Simulation summary

crystal, system, functional, result
the reactant complex of the gas-phase ligand exchange MoHCl4 + BH3 → MoH2Cl3 + BH2Cl, doublet, ωB97X-V, r(B–Cl) for the bond made in the reaction 3.14 Å; Mayer bond order for the boron–chlorine bond established in the course of the reaction 0.00
transition state of the gas-phase addition Mo((CH3)3CN)2Cl2 + BCl3 → Mo(BCl2NC(CH3)3)((CH3)3CN)Cl3, singlet path, ωB97X-D3(BJ), length of the breaking B–Cl bond 2.32 Å; Mayer bond order of the breaking B–Cl bond 0.43; distance between the Mo and Cl atoms of the bond being made 2.55 Å; MBO of the forming Mo–Cl bond 0.89; distance between the B and N atoms of the bond being made 1.50 Å; MBO of the forming B–N bond 0.99
an intermediate of the gas-phase ligand exchange MoH(O)2Cl + BH3 → MoH2(O)2 + BH2Cl, "singlet, with both the old and the new bonds", ωB97X-D3(BJ), r(B–Cl) for the bond made in the reaction 1.90 Å; Mayer bond order for the boron–chlorine bond established in the course of the reaction 0.78